Relaxed structures from a DFT study of Mo(CO)6 adsorbed on Si-terminated tetragonal MoSi2(112) precovered with 3.6 N(CH3)2 per nm²

They can include metastable forms and reference structures, such as a clean host or a free molecule. Learned potentials proposed many of the starting structures, and made any amorphous part.

A slab (C18H36Mo33N6O6Si80), relaxed in rev-vdW-DF2 with the first 64 atoms held:
179
Lattice="12.8556 0 0 -0.0108 12.8556 0 0 0 30" pbc="T T F"
Si 0.033 0.033 6
Si 6.461 0.033 6
Si 3.244 3.247 6
Si 9.672 3.247 6
Si 0.028 6.461 6
Si 6.456 6.461 6
Si 3.239 9.675 6
Si 9.667 9.675 6
Si 4.03 0.817 6.673
Si 10.458 0.817 6.673
Si 0.814 4.031 6.673
Si 7.242 4.031 6.673
Si 4.025 7.245 6.673
Si 10.453 7.245 6.673
Si 0.808 10.459 6.673
Si 7.236 10.459 6.673
Mo 1.63 1.631 7.321
Mo 8.058 1.631 7.321
Mo 4.841 4.845 7.321
Mo 11.269 4.845 7.321
Mo 1.624 8.059 7.321
Mo 8.052 8.059 7.321
Mo 4.836 11.273 7.321
Mo 11.263 11.273 7.321
Si 5.657 2.445 7.968
Si 12.085 2.445 7.968
Si 2.44 5.659 7.968
Si 8.868 5.659 7.968
Si 5.652 8.873 7.968
Si 12.079 8.873 7.968
Si 2.435 12.087 7.968
Si 8.863 12.087 7.968
Si 0.015 0.015 8.641
Si 6.443 0.015 8.641
Si 3.226 3.229 8.641
Si 9.654 3.229 8.641
Si 0.01 6.443 8.641
Si 6.438 6.443 8.641
Si 3.221 9.657 8.641
Si 9.649 9.657 8.641
Mo 4.042 0.829 9.289
Mo 10.47 0.829 9.289
Mo 0.826 4.043 9.289
Mo 7.253 4.043 9.289
Mo 4.037 7.257 9.289
Mo 10.465 7.257 9.289
Mo 0.82 10.471 9.289
Mo 7.248 10.471 9.289
Si 1.642 1.643 9.937
Si 8.069 1.643 9.937
Si 4.853 4.857 9.937
Si 11.281 4.857 9.937
Si 1.636 8.071 9.937
Si 8.064 8.071 9.937
Si 4.847 11.285 9.937
Si 11.275 11.285 9.937
Si 5.639 2.427 10.609
Si 12.066 2.427 10.609
Si 2.422 5.641 10.609
Si 8.85 5.641 10.609
Si 5.633 8.855 10.609
Si 12.061 8.855 10.609
Si 2.417 12.069 10.609
Si 8.845 12.069 10.609
Mo 3.224 9.656 11.245
Mo 9.653 9.655 11.243
Mo 0.014 0.012 11.259
Mo 6.441 0.012 11.259
Mo 3.226 3.235 11.26
Mo 9.654 3.234 11.26
Mo 0.016 6.445 11.25
Mo 6.444 6.444 11.252
Si 4.007 7.243 11.828
Si 10.441 7.238 11.84
Si 4.018 0.817 11.881
Si 10.447 0.815 11.877
Si 0.807 4.024 11.862
Si 7.238 4.026 11.865
Si 0.805 10.455 11.861
Si 7.233 10.454 11.859
Si 4.861 4.833 12.744
Si 1.631 8.069 12.749
Si 8.059 8.071 12.738
Si 4.839 11.273 12.743
Si 11.269 11.272 12.746
Si 1.645 1.623 12.762
Si 8.072 1.62 12.753
Si 11.288 4.838 12.752
Mo 5.644 2.421 13.136
Mo 12.069 2.418 13.133
Mo 5.621 8.845 13.14
Mo 12.049 8.844 13.144
Mo 2.399 12.043 13.144
Mo 8.826 12.043 13.139
Mo 2.4 5.619 13.163
Mo 8.832 5.622 13.164
Si 0.07 0.033 13.844
Si 6.5 0.033 13.844
Si 3.292 3.216 13.848
Si 9.719 3.21 13.844
Si 0.064 6.455 13.841
Si 6.505 6.456 13.848
Si 3.269 9.672 13.832
Si 9.691 9.674 13.826
Si 4.083 7.097 14.253
Si 10.48 7.138 14.284
Si 4.139 0.573 14.502
Si 10.56 0.57 14.497
Si 7.299 3.842 14.482
Si 0.841 3.864 14.478
Si 0.836 10.306 14.485
Si 7.268 10.307 14.478
N 10.495 0.594 16.247
H 8.503 1.294 16.231
N 0.746 4.035 16.21
N 7.232 4.041 16.215
N 0.871 10.225 16.222
N 7.307 10.21 16.216
N 4.091 0.622 16.252
H 2.1 1.323 16.263
H 11.759 3.027 16.327
H 5.305 3.209 16.338
H 12.046 8.965 16.342
H 5.484 9.173 16.316
H 9.129 4.934 16.418
H 2.558 5.084 16.416
H 9.12 11.265 16.432
H 2.562 11.471 16.413
H 5.983 12.625 16.567
H 12.403 12.643 16.562
C 9.353 1.186 16.923
C 2.982 1.281 16.922
C 12.37 3.728 16.916
C 5.974 3.862 16.917
C 8.166 4.879 16.944
C 1.61 4.931 16.951
C 6.331 9.439 16.963
C 12.821 9.393 16.994
C 8.435 10.64 17.023
C 1.897 10.854 17.034
C 11.568 0.194 17.135
C 5.19 0.268 17.131
H 11.769 4.644 17.099
H 5.455 4.835 17.073
H 1.139 5.928 17.094
H 7.787 5.919 17.055
H 3.233 2.322 17.212
H 9.592 2.194 17.321
O 3.548 7.634 17.312
H 6.774 8.502 17.361
H 9.001 9.769 17.413
H 0.507 8.558 17.484
H 5.62 1.149 17.647
H 2.513 10.093 17.553
H 9.028 0.558 17.772
H 2.702 0.736 17.841
H 11.936 1.037 17.751
H 5.947 10.024 17.823
H 12.325 9.984 17.788
H 1.441 11.499 17.811
H 11.211 12.257 17.829
H 12.591 3.273 17.9
H 6.145 3.411 17.912
H 8.086 11.228 17.893
H 4.833 12.417 17.912
H 1.825 4.51 17.951
H 8.336 4.471 17.957
C 3.737 7.289 18.393
O 4.004 3.638 19.762
C 4.004 4.771 19.96
O 7.188 6.839 19.969
C 6.048 6.825 20.118
Mo 4.003 6.791 20.365
C 1.953 6.732 20.549
O 0.807 6.695 20.626
C 4.009 8.805 20.786
O 4.014 9.934 21.007
C 4.216 6.379 22.372
O 4.327 6.158 23.495

A slab (C18H36Mo33N6O6Si80), relaxed in rev-vdW-DF2 with the first 64 atoms held:
179
Lattice="12.8556 0 0 -0.0108 12.8556 0 0 0 30" pbc="T T F"
Si 0.033 0.033 6
Si 6.461 0.033 6
Si 3.244 3.247 6
Si 9.672 3.247 6
Si 0.028 6.461 6
Si 6.456 6.461 6
Si 3.239 9.675 6
Si 9.667 9.675 6
Si 4.03 0.817 6.673
Si 10.458 0.817 6.673
Si 0.814 4.031 6.673
Si 7.242 4.031 6.673
Si 4.025 7.245 6.673
Si 10.453 7.245 6.673
Si 0.808 10.459 6.673
Si 7.236 10.459 6.673
Mo 1.63 1.631 7.321
Mo 8.058 1.631 7.321
Mo 4.841 4.845 7.321
Mo 11.269 4.845 7.321
Mo 1.624 8.059 7.321
Mo 8.052 8.059 7.321
Mo 4.836 11.273 7.321
Mo 11.263 11.273 7.321
Si 5.657 2.445 7.968
Si 12.085 2.445 7.968
Si 2.44 5.659 7.968
Si 8.868 5.659 7.968
Si 5.652 8.873 7.968
Si 12.079 8.873 7.968
Si 2.435 12.087 7.968
Si 8.863 12.087 7.968
Si 0.015 0.015 8.641
Si 6.443 0.015 8.641
Si 3.226 3.229 8.641
Si 9.654 3.229 8.641
Si 0.01 6.443 8.641
Si 6.438 6.443 8.641
Si 3.221 9.657 8.641
Si 9.649 9.657 8.641
Mo 4.042 0.829 9.289
Mo 10.47 0.829 9.289
Mo 0.826 4.043 9.289
Mo 7.253 4.043 9.289
Mo 4.037 7.257 9.289
Mo 10.465 7.257 9.289
Mo 0.82 10.471 9.289
Mo 7.248 10.471 9.289
Si 1.642 1.643 9.937
Si 8.069 1.643 9.937
Si 4.853 4.857 9.937
Si 11.281 4.857 9.937
Si 1.636 8.071 9.937
Si 8.064 8.071 9.937
Si 4.847 11.285 9.937
Si 11.275 11.285 9.937
Si 5.639 2.427 10.609
Si 12.066 2.427 10.609
Si 2.422 5.641 10.609
Si 8.85 5.641 10.609
Si 5.633 8.855 10.609
Si 12.061 8.855 10.609
Si 2.417 12.069 10.609
Si 8.845 12.069 10.609
Mo 0.016 6.445 11.25
Mo 3.224 9.655 11.245
Mo 9.653 9.655 11.244
Mo 0.014 0.012 11.259
Mo 6.441 0.012 11.259
Mo 3.226 3.235 11.259
Mo 9.654 3.233 11.26
Mo 6.444 6.444 11.253
Si 4.007 7.243 11.827
Si 10.441 7.238 11.84
Si 4.018 0.817 11.88
Si 10.447 0.815 11.877
Si 0.808 4.024 11.861
Si 7.238 4.026 11.864
Si 0.805 10.455 11.861
Si 7.233 10.454 11.859
Si 4.861 4.834 12.744
Si 1.631 8.069 12.749
Si 8.059 8.071 12.738
Si 4.839 11.273 12.744
Si 11.268 11.273 12.747
Si 1.646 1.623 12.763
Si 8.072 1.62 12.753
Si 11.288 4.838 12.752
Mo 5.644 2.42 13.134
Mo 12.069 2.419 13.133
Mo 5.621 8.845 13.14
Mo 12.049 8.844 13.144
Mo 2.399 12.043 13.143
Mo 8.826 12.043 13.14
Mo 2.4 5.618 13.163
Mo 8.832 5.622 13.164
Si 0.07 0.033 13.844
Si 6.499 0.035 13.844
Si 3.292 3.217 13.847
Si 9.719 3.209 13.845
Si 0.063 6.455 13.841
Si 6.506 6.455 13.848
Si 3.269 9.672 13.832
Si 9.691 9.674 13.828
Si 4.084 7.096 14.252
Si 10.479 7.138 14.285
Si 4.136 0.577 14.502
Si 10.56 0.574 14.498
Si 7.3 3.839 14.48
Si 0.838 3.869 14.479
Si 0.838 10.304 14.484
Si 7.263 10.31 14.476
N 10.497 0.597 16.248
H 8.527 1.357 16.242
N 0.756 4.031 16.211
N 7.231 4.033 16.213
N 0.876 10.221 16.221
N 7.301 10.218 16.214
N 4.088 0.624 16.252
H 2.099 1.331 16.264
H 11.806 2.962 16.342
H 5.308 3.191 16.334
H 12.053 8.959 16.344
H 5.498 9.147 16.316
H 9.129 4.923 16.422
H 2.54 5.13 16.398
H 9.093 11.307 16.426
H 2.565 11.47 16.411
H 5.976 12.618 16.565
H 12.374 12.569 16.555
C 9.374 1.215 16.931
C 2.979 1.28 16.924
C 12.41 3.662 16.938
C 5.973 3.849 16.913
C 8.162 4.874 16.942
C 1.613 4.932 16.955
H 7.785 5.914 17.043
C 6.339 9.431 16.963
C 12.833 9.381 16.993
C 8.417 10.676 17.022
C 1.906 10.846 17.031
C 11.553 0.145 17.132
C 5.182 0.256 17.131
H 5.448 4.819 17.066
H 1.115 5.909 17.14
H 3.233 2.318 17.225
H 11.786 4.552 17.168
H 9.644 2.21 17.343
O 3.551 7.607 17.319
H 6.8 8.504 17.364
H 8.997 9.82 17.424
H 0.524 8.543 17.471
H 2.528 10.082 17.539
H 5.611 1.13 17.659
H 9.029 0.587 17.773
H 2.694 0.727 17.838
H 11.952 0.966 17.76
H 5.944 10.011 17.821
H 12.343 9.965 17.797
H 1.454 11.483 17.816
H 11.167 12.213 17.817
H 12.671 3.181 17.9
H 6.144 3.4 17.909
H 1.871 4.49 17.937
H 8.054 11.267 17.884
H 4.819 12.398 17.903
H 8.325 4.472 17.96
C 3.796 7.292 18.398
O 4.031 3.686 19.822
O 7.32 6.799 19.878
C 4.074 4.82 20.009
C 6.184 6.817 20.051
Mo 4.148 6.847 20.369
C 2.11 6.856 20.657
C 4.236 8.873 20.718
O 0.969 6.855 20.797
O 4.289 10.008 20.892
C 4.44 6.491 22.377
O 4.595 6.306 23.501

A slab (C18H36Mo33N6O6Si80), relaxed in rev-vdW-DF2 with the first 64 atoms held:
179
Lattice="12.8556 0 0 -0.0108 12.8556 0 0 0 30" pbc="T T F"
Si 0.033 0.033 6
Si 6.461 0.033 6
Si 3.244 3.247 6
Si 9.672 3.247 6
Si 0.028 6.461 6
Si 6.456 6.461 6
Si 3.239 9.675 6
Si 9.667 9.675 6
Si 4.03 0.817 6.673
Si 10.458 0.817 6.673
Si 0.814 4.031 6.673
Si 7.242 4.031 6.673
Si 4.025 7.245 6.673
Si 10.453 7.245 6.673
Si 0.808 10.459 6.673
Si 7.236 10.459 6.673
Mo 1.63 1.631 7.321
Mo 8.058 1.631 7.321
Mo 4.841 4.845 7.321
Mo 11.269 4.845 7.321
Mo 1.624 8.059 7.321
Mo 8.052 8.059 7.321
Mo 4.836 11.273 7.321
Mo 11.263 11.273 7.321
Si 5.657 2.445 7.968
Si 12.085 2.445 7.968
Si 2.44 5.659 7.968
Si 8.868 5.659 7.968
Si 5.652 8.873 7.968
Si 12.079 8.873 7.968
Si 2.435 12.087 7.968
Si 8.863 12.087 7.968
Si 0.015 0.015 8.641
Si 6.443 0.015 8.641
Si 3.226 3.229 8.641
Si 9.654 3.229 8.641
Si 0.01 6.443 8.641
Si 6.438 6.443 8.641
Si 3.221 9.657 8.641
Si 9.649 9.657 8.641
Mo 4.042 0.829 9.289
Mo 10.47 0.829 9.289
Mo 0.826 4.043 9.289
Mo 7.253 4.043 9.289
Mo 4.037 7.257 9.289
Mo 10.465 7.257 9.289
Mo 0.82 10.471 9.289
Mo 7.248 10.471 9.289
Si 1.642 1.643 9.937
Si 8.069 1.643 9.937
Si 4.853 4.857 9.937
Si 11.281 4.857 9.937
Si 1.636 8.071 9.937
Si 8.064 8.071 9.937
Si 4.847 11.285 9.937
Si 11.275 11.285 9.937
Si 5.639 2.427 10.609
Si 12.066 2.427 10.609
Si 2.422 5.641 10.609
Si 8.85 5.641 10.609
Si 5.633 8.855 10.609
Si 12.061 8.855 10.609
Si 2.417 12.069 10.609
Si 8.845 12.069 10.609
Mo 6.444 0.017 11.244
Mo 3.233 3.236 11.247
Mo 6.443 6.445 11.244
Mo 0.029 0.015 11.256
Mo 9.634 3.216 11.307
Mo 0.008 6.45 11.27
Mo 3.22 9.672 11.253
Mo 9.655 9.655 11.262
Si 4.019 0.819 11.833
Si 10.483 0.809 11.918
Si 0.821 4.04 11.877
Si 7.246 4.023 11.873
Si 4 7.256 11.867
Si 10.446 7.254 11.891
Si 0.817 10.454 11.911
Si 7.226 10.454 11.88
Si 8.02 1.621 12.645
Si 1.647 1.667 12.569
Si 11.221 11.253 12.579
Si 11.28 4.839 12.653
Si 4.852 11.257 12.733
Si 4.856 4.878 12.766
Si 1.631 8.089 12.824
Si 8.082 8.056 12.764
Mo 5.615 2.426 13.13
Mo 12.052 2.415 13.115
Mo 2.424 5.648 13.129
Mo 5.628 8.837 13.136
Mo 8.837 12.058 13.121
Mo 8.84 5.602 13.177
Mo 12.032 8.855 13.167
Mo 2.395 12.06 13.181
Si 6.539 0.027 13.818
Si 3.228 3.295 13.819
Si 0.047 6.449 13.84
Si 6.48 6.517 13.819
Si 3.271 9.699 13.85
Si 9.698 9.701 13.865
Si 9.797 3.328 13.987
Si 0.385 0.415 14.152
Si 4.121 0.677 14.253
Si 10.425 0.684 14.509
Si 0.684 4.041 14.506
Si 6.982 4.134 14.479
Si 10.497 7.033 14.509
Si 4.042 7.111 14.504
Si 7.299 10.253 14.504
Si 0.364 10.748 14.489
C 12.468 12.258 15.521
N 9.647 2.032 15.581
H 7.596 1.439 15.686
O 11.14 12.575 15.771
H 11.612 2.677 16.126
H 4.992 10.479 16.085
H 5.125 2.936 16.227
N 0.819 3.92 16.247
N 6.87 4.114 16.216
N 4.183 6.928 16.22
N 10.577 7.239 16.242
N 7.105 10.494 16.223
C 8.462 1.578 16.343
H 2.541 5.623 16.291
H 1.645 1.977 16.358
H 8.468 7.376 16.36
H 12.675 7.459 16.41
H 8.637 5.199 16.536
H 5.872 8.171 16.468
C 10.625 2.54 16.587
H 2.822 3.284 16.648
H 9.14 10.915 16.64
H 12.087 5.229 16.694
H 11.749 8.941 16.721
C 5.794 10.861 16.736
H 8.719 0.624 16.823
C 1.769 2.978 16.809
H 5.693 11.964 16.793
C 5.827 3.402 16.932
C 9.362 7.641 16.942
C 11.749 7.843 16.856
O 2.033 8.781 16.936
H 10.272 3.499 16.991
C 3.254 6.107 16.972
C 1.542 9.827 17.024
H 8.219 2.304 17.123
C 7.769 4.831 17.098
C 5.118 7.641 17.067
H 9.357 8.731 17.093
C 8.16 10.895 17.137
C 0.08 4.739 17.193
O 3.566 0.306 17.322
C 2.548 12.587 17.252
H 10.703 1.808 17.401
H 3.791 5.323 17.534
Mo 0.766 11.641 17.517
H 7.959 11.902 17.544
H 6.243 2.605 17.581
H 5.268 4.091 17.588
H 7.267 5.688 17.581
H 0.706 5.524 17.658
H 2.693 6.712 17.704
H 5.638 6.934 17.741
H 4.59 8.373 17.706
H 5.643 10.459 17.753
H 1.61 2.883 17.893
H 8.131 4.173 17.912
H 9.301 7.163 17.938
H 11.766 7.624 17.939
H 12.529 4.112 18.007
H 8.212 10.213 18.005
C 11.846 10.878 18.211
C 0.102 0.513 18.382
O 10.899 10.545 18.783
O 12.612 1.413 19.021
C 1.47 11.225 19.328
O 1.881 10.969 20.382

A slab (C18H36Mo33N6O6Si80), relaxed in rev-vdW-DF2 with the first 64 atoms held:
179
Lattice="12.8556 0 0 -0.0108 12.8556 0 0 0 30" pbc="T T F"
Si 0.033 0.033 6
Si 6.461 0.033 6
Si 3.244 3.247 6
Si 9.672 3.247 6
Si 0.028 6.461 6
Si 6.456 6.461 6
Si 3.239 9.675 6
Si 9.667 9.675 6
Si 4.03 0.817 6.673
Si 10.458 0.817 6.673
Si 0.814 4.031 6.673
Si 7.242 4.031 6.673
Si 4.025 7.245 6.673
Si 10.453 7.245 6.673
Si 0.808 10.459 6.673
Si 7.236 10.459 6.673
Mo 1.63 1.631 7.321
Mo 8.058 1.631 7.321
Mo 4.841 4.845 7.321
Mo 11.269 4.845 7.321
Mo 1.624 8.059 7.321
Mo 8.052 8.059 7.321
Mo 4.836 11.273 7.321
Mo 11.263 11.273 7.321
Si 5.657 2.445 7.968
Si 12.085 2.445 7.968
Si 2.44 5.659 7.968
Si 8.868 5.659 7.968
Si 5.652 8.873 7.968
Si 12.079 8.873 7.968
Si 2.435 12.087 7.968
Si 8.863 12.087 7.968
Si 0.015 0.015 8.641
Si 6.443 0.015 8.641
Si 3.226 3.229 8.641
Si 9.654 3.229 8.641
Si 0.01 6.443 8.641
Si 6.438 6.443 8.641
Si 3.221 9.657 8.641
Si 9.649 9.657 8.641
Mo 4.042 0.829 9.289
Mo 10.47 0.829 9.289
Mo 0.826 4.043 9.289
Mo 7.253 4.043 9.289
Mo 4.037 7.257 9.289
Mo 10.465 7.257 9.289
Mo 0.82 10.471 9.289
Mo 7.248 10.471 9.289
Si 1.642 1.643 9.937
Si 8.069 1.643 9.937
Si 4.853 4.857 9.937
Si 11.281 4.857 9.937
Si 1.636 8.071 9.937
Si 8.064 8.071 9.937
Si 4.847 11.285 9.937
Si 11.275 11.285 9.937
Si 5.639 2.427 10.609
Si 12.066 2.427 10.609
Si 2.422 5.641 10.609
Si 8.85 5.641 10.609
Si 5.633 8.855 10.609
Si 12.061 8.855 10.609
Si 2.417 12.069 10.609
Si 8.845 12.069 10.609
Mo 6.445 6.446 11.249
Mo 3.225 9.655 11.244
Mo 9.652 9.654 11.242
Mo 0.013 0.012 11.258
Mo 6.442 0.013 11.261
Mo 3.228 3.232 11.263
Mo 9.654 3.236 11.257
Mo 0.015 6.444 11.251
Si 4.014 7.236 11.829
Si 10.436 7.24 11.838
Si 4.021 0.816 11.88
Si 10.443 0.819 11.879
Si 0.809 4.026 11.865
Si 7.239 4.02 11.863
Si 0.805 10.454 11.858
Si 7.232 10.456 11.86
Si 11.289 4.837 12.749
Si 1.626 8.07 12.735
Si 8.059 8.067 12.745
Si 4.841 11.273 12.745
Si 11.268 11.272 12.739
Si 1.645 1.618 12.751
Si 8.076 1.629 12.775
Si 4.858 4.84 12.755
Mo 5.643 2.422 13.141
Mo 12.071 2.418 13.132
Mo 5.621 8.846 13.145
Mo 12.047 8.844 13.141
Mo 2.399 12.041 13.139
Mo 8.829 12.042 13.14
Mo 2.404 5.622 13.159
Mo 8.825 5.618 13.17
Si 0.075 0.033 13.841
Si 6.502 0.031 13.846
Si 9.725 3.224 13.846
Si 0.074 6.451 13.848
Si 6.478 6.459 13.836
Si 3.259 9.676 13.828
Si 9.696 9.67 13.822
Si 3.29 3.207 13.851
Si 10.506 7.107 14.278
Si 4.026 7.156 14.261
Si 4.139 0.562 14.503
Si 10.573 0.557 14.495
Si 0.877 3.827 14.479
Si 7.232 3.917 14.496
Si 0.829 10.312 14.474
Si 7.284 10.293 14.48
N 10.523 0.592 16.245
H 8.493 1.155 16.242
H 2.148 1.452 16.245
N 0.801 4.02 16.214
N 7.208 4.036 16.229
N 0.867 10.211 16.212
N 7.35 10.188 16.218
N 4.064 0.559 16.254
H 11.659 3.369 16.314
H 5.586 9.056 16.348
H 11.88 9.202 16.338
H 5.642 2.645 16.397
H 2.768 4.736 16.438
H 8.781 5.43 16.351
H 2.691 11.243 16.424
H 9.134 11.302 16.412
H 5.906 12.452 16.568
H 12.486 12.776 16.564
C 2.954 1.19 16.947
C 9.37 1.171 16.91
C 12.367 3.987 16.886
C 1.79 4.794 16.939
C 6.254 3.3 17.035
C 8.048 4.932 17.001
H 11.933 5.005 16.985
H 1.509 5.869 17.002
C 6.434 9.36 16.977
C 12.755 9.428 16.963
C 2.025 10.585 17.002
C 8.471 10.661 17.011
C 11.655 0.356 17.123
C 5.051 12.846 17.139
H 9.551 2.225 17.206
O 4.665 6.569 17.262
H 0.333 8.467 17.309
H 2.604 9.69 17.315
H 6.936 8.444 17.352
H 9.066 9.811 17.403
H 3.277 2.122 17.457
H 7.444 5.717 17.5
H 12.006 1.283 17.617
H 5.574 3.986 17.579
H 2.532 0.518 17.718
H 4.626 12.008 17.727
H 9.118 0.602 17.824
H 6.774 2.678 17.791
H 8.595 4.378 17.789
H 5.438 0.739 17.863
H 12.471 3.566 17.903
H 6.044 9.915 17.853
H 12.416 9.986 17.856
H 1.716 11.118 17.921
H 8.112 11.245 17.88
H 11.366 12.493 17.919
H 1.896 4.405 17.969
C 4.365 6.767 18.355
O 0.772 6.995 19.776
C 1.905 7.006 19.972
O 3.943 10.222 20.015
C 3.938 9.078 20.128
Mo 3.932 7.029 20.343
C 3.915 4.979 20.527
O 3.905 3.832 20.607
C 5.958 7.065 20.701
O 7.093 7.088 20.884
C 3.569 7.226 22.361
O 3.375 7.329 23.49

A slab (C18H36Mo33N6O6Si80), relaxed in rev-vdW-DF2 with the first 64 atoms held:
179
Lattice="12.8556 0 0 -0.0108 12.8556 0 0 0 30" pbc="T T F"
Si 0.033 0.033 6
Si 6.461 0.033 6
Si 3.244 3.247 6
Si 9.672 3.247 6
Si 0.028 6.461 6
Si 6.456 6.461 6
Si 3.239 9.675 6
Si 9.667 9.675 6
Si 4.03 0.817 6.673
Si 10.458 0.817 6.673
Si 0.814 4.031 6.673
Si 7.242 4.031 6.673
Si 4.025 7.245 6.673
Si 10.453 7.245 6.673
Si 0.808 10.459 6.673
Si 7.236 10.459 6.673
Mo 1.63 1.631 7.321
Mo 8.058 1.631 7.321
Mo 4.841 4.845 7.321
Mo 11.269 4.845 7.321
Mo 1.624 8.059 7.321
Mo 8.052 8.059 7.321
Mo 4.836 11.273 7.321
Mo 11.263 11.273 7.321
Si 5.657 2.445 7.968
Si 12.085 2.445 7.968
Si 2.44 5.659 7.968
Si 8.868 5.659 7.968
Si 5.652 8.873 7.968
Si 12.079 8.873 7.968
Si 2.435 12.087 7.968
Si 8.863 12.087 7.968
Si 0.015 0.015 8.641
Si 6.443 0.015 8.641
Si 3.226 3.229 8.641
Si 9.654 3.229 8.641
Si 0.01 6.443 8.641
Si 6.438 6.443 8.641
Si 3.221 9.657 8.641
Si 9.649 9.657 8.641
Mo 4.042 0.829 9.289
Mo 10.47 0.829 9.289
Mo 0.826 4.043 9.289
Mo 7.253 4.043 9.289
Mo 4.037 7.257 9.289
Mo 10.465 7.257 9.289
Mo 0.82 10.471 9.289
Mo 7.248 10.471 9.289
Si 1.642 1.643 9.937
Si 8.069 1.643 9.937
Si 4.853 4.857 9.937
Si 11.281 4.857 9.937
Si 1.636 8.071 9.937
Si 8.064 8.071 9.937
Si 4.847 11.285 9.937
Si 11.275 11.285 9.937
Si 5.639 2.427 10.609
Si 12.066 2.427 10.609
Si 2.422 5.641 10.609
Si 8.85 5.641 10.609
Si 5.633 8.855 10.609
Si 12.061 8.855 10.609
Si 2.417 12.069 10.609
Si 8.845 12.069 10.609
Mo 3.224 3.239 11.244
Mo 9.659 3.231 11.244
Mo 0.019 6.449 11.241
Mo 3.223 9.658 11.249
Mo 0.016 0.019 11.257
Mo 6.44 0.007 11.262
Mo 6.437 6.441 11.255
Mo 9.65 9.657 11.269
Si 4.029 0.81 11.864
Si 10.437 0.81 11.866
Si 0.808 4.046 11.86
Si 7.247 4.013 11.866
Si 4.021 7.247 11.876
Si 10.453 7.257 11.906
Si 7.235 10.442 11.887
Si 0.811 10.458 11.889
Si 11.248 4.802 12.576
Si 1.635 8.083 12.552
Si 4.839 4.851 12.723
Si 1.655 1.645 12.772
Si 8.067 1.659 12.823
Si 8.074 8.061 12.795
Si 4.857 11.275 12.758
Si 11.246 11.267 12.753
Mo 5.619 2.426 13.12
Mo 12.055 2.396 13.137
Mo 8.86 5.61 13.133
Mo 5.621 8.823 13.14
Mo 2.415 12.074 13.129
Mo 8.836 12.077 13.145
Mo 2.374 5.639 13.158
Mo 12.058 8.832 13.163
Si 0.052 0.028 13.82
Si 6.461 0.058 13.849
Si 3.267 3.306 13.825
Si 9.701 3.277 13.839
Si 6.491 6.46 13.826
Si 3.288 9.733 13.83
Si 9.684 9.69 13.883
Si 0.404 6.883 14.234
Si 0.602 4.061 14.384
Si 10.415 0.766 14.494
Si 3.871 0.873 14.479
Si 7.102 4.053 14.466
Si 10.737 6.788 14.463
Si 4.005 7.106 14.505
Si 7.208 10.386 14.525
Si 0.673 10.474 14.502
C 12.245 6.028 15.548
O 12.603 4.701 15.768
H 1.612 1.425 16.018
H 7.752 1.804 16.034
H 4.923 11.094 15.977
N 10.553 0.766 16.218
N 3.696 1.134 16.214
N 7.176 3.828 16.191
N 4.073 7 16.236
N 0.992 10.422 16.21
H 12.16 2.125 16.321
H 2.496 5.603 16.348
H 1.069 8.314 16.303
N 6.938 10.483 16.256
O 7.906 7.374 16.366
H 8.891 12.354 16.422
H 5.579 8.451 16.464
H 0.878 12.477 16.547
H 5.755 1.256 16.613
C 9.028 7.175 16.584
C 2.439 1.696 16.687
C 7.882 2.67 16.704
H 2.491 2.807 16.723
H 6.127 5.559 16.705
H 8.967 2.848 16.798
H 2.558 9.148 16.828
C 1.452 9.2 16.832
C 5.698 11.057 16.758
H 8.852 9.929 16.924
C 11.549 1.497 16.982
C 4.806 1.646 16.995
H 4.848 2.752 16.951
C 3.205 6.123 17.006
C 1.316 11.585 17.003
C 4.903 7.841 17.077
H 2.411 11.742 17.092
H 5.866 12.084 17.13
C 9.646 12.846 17.051
C 6.689 4.753 17.192
C 11.248 8.903 17.186
Mo 10.898 6.899 17.318
O 11.313 10.046 17.336
C 7.867 10.185 17.328
H 12.206 0.797 17.531
H 3.796 5.366 17.557
H 5.304 10.463 17.602
H 10.197 12.077 17.615
H 2.206 1.342 17.708
H 11.066 2.149 17.727
H 7.492 2.401 17.701
H 4.277 8.505 17.702
H 9.14 0.638 17.785
H 7.503 5.202 17.789
H 2.639 6.705 17.751
H 5.514 7.234 17.77
H 6.011 4.237 17.899
H 1.112 9.151 17.883
H 7.506 9.337 17.939
C 10.387 5.026 17.959
H 7.983 11.051 18.005
H 0.891 11.477 18.019
H 4.702 1.345 18.055
C 12.632 6.572 18.386
O 10.077 4.094 18.569
C 10.061 7.459 19.037
O 0.659 6.352 19.092
O 9.562 7.797 20.027
